Computed values

Calculations on a free-standing (100) film of 8 cation layers cut from antipolar orthorhombic (Pbca) ZrO2 (indexed on a 10.1 × 5.3 × 5.1 Å cell, bare) with r2SCAN+rVV10 (remark: not checked against measurements) yield a cation interlayer distance d_1,2, counted from the surface and averaged over the two sides of the slab of 2.276 Å, a cation interlayer distance d_2,3, counted from the surface and averaged over the two sides of the slab of 2.716 Å, a cation interlayer distance d_3,4, counted from the surface and averaged over the two sides of the slab of 2.325 Å and a cation interlayer distance d_4,5, counted from the surface and averaged over the two sides of the slab of 2.711 Å.

Calculations on a freestanding HfO₂ membrane with (211) faces and 5 cation layers, derived from the antipolar orthorhombic Pbca polymorph (indexed on a 10.0 × 5.2 × 5.0 Å cell, with 4 H2O taken up on each face per 89 Å² cell) with r2SCAN+rVV10 (remark: not checked against measurements; sensitive to the arrangement of H) yield a cation layer 1–2 spacing (numbering from the higher-E_vac side) of 2.949 Å, a cation layer 2–3 spacing (numbering from the higher-E_vac side) of 2.934 Å, a cation layer 3–4 spacing (numbering from the higher-E_vac side) of 2.937 Å and a cation layer 4–5 spacing (numbering from the higher-E_vac side) of 2.925 Å.